NaFeCrO5 (C2/c, #15); r2SCAN+U; volume 12.3 Å³ per atom
Sc4Mg2NiSi3 (Amm2, #38); DFT-r2SCAN; formation energy -0.61 eV per atom